First-principles data

Zr2Cu2Al3 in Cmcm; DFT-r2SCAN; field gradient Vzz (Cu): -1.73 ×10²¹ V/m²; field gradient's asymmetry (Cu): 0.89; quadrupole coupling size (Cu): 9.22 MHz; highest NQR line (Cu): 5.18 MHz